First-principles data

formula & system & functional & remark & isotropic ⁶⁹Ga hyperfine coupling a [MHz] & axial ⁶⁹Ga hyperfine coupling b (A∥ = a + 2b) [MHz] \\
\hline
hexagonal GaN & B incorporated on the Ga sublattice complexed with Ca incorporated on the Ga sublattice, charge 0, spin 1/2, about Cs symmetry, nucleus: Ga with 4 N at 1.92 to 2.02 Å, 5.25 Å from the atom with the most spin, mean of 2 alike & DD-PBE0 on HSE06 geometries & the isotropic part lacks core polarization & -9.11 & 0.71 \\